DFT results

According to r2SCAN, a Bi-for-Si substitution (site 8 of 8) in Si4CGe3 [Pmm2] (6.25% Bi doping) has a unit-cell edge length a of 3.725 Å, a b of 3.813 Å, a c-axis lattice parameter of 21.33 Å, an average of the 2 shortest interatomic distances from the doping site of 2.503 Å and a per-atom volume change ΔV/V_0 of 3.187 %.

According to r2SCAN, In substituting for Ga in GaAl3Sb4 [Pm] (1 in 4) has a unit-cell edge length a of 7.196 Å, a b of 4.365 Å, a c-axis lattice parameter of 7.556 Å, an average of the 4 shortest interatomic distances from the doping site of 2.809 Å and a per-atom volume change ΔV/V_0 of 1.202 %.

At the HSE06 level, a Si-for-Ge substitution in CaGeP2O8 [C2/c] (1 out of 4) shows a unit-cell edge length a of 15.83 Å, a b of 5.045 Å, a c-axis lattice parameter of 7.806 Å, an average of the 6 shortest interatomic distances from the doping site of 1.779 Å and a per-atom volume change ΔV/V_0 of -1.073 %.

At the PBEsol level, a (101) film of Pt4AgCu5 (about 8 Å thick ({501} on the underlying tetragonal axes)) shows a unit-cell edge length a of 2.744 Å, a b of 18.00 Å, an average nearest-neighbor distance ⟨d_NN⟩ of 2.523 Å and a distance between the outermost atomic planes of 7.736 Å.